Simulation summary

crystal	system	functional	remark	thermodynamic threshold energy at 0 K [eV]
gas-phase ion-pair formation e⁻ + AlMe2(OH) → AlMe(OH)⁺ + CH3⁻ + e⁻	-	PBE0-D3(BJ)//ωB97X-D3(BJ)	not checked against measurements	10.12
the gas-phase dissociative ionization e⁻ + Zn(SiH3) → Zn⁺ + SiH3 + 2 e⁻	-	r²SCAN-D4//ωB97X-D3(BJ)	not checked against measurements	10.12
CHF2OCF2⁺ formation from gas-phase CF3OCHF2 (e⁻ + CF3OCHF2 → CHF2OCF2⁺ + F + 2e⁻)	parent molecule: difluoromethyl trifluoromethyl ether	CCSD(T)//ωB97X-D3(BJ)	-	13.26
the gas-phase dissociative ionization e⁻ + SrBr → Sr⁺ + Br + 2 e⁻	-	ωB97M-V//ωB97X-D3(BJ)	not checked against measurements	9.23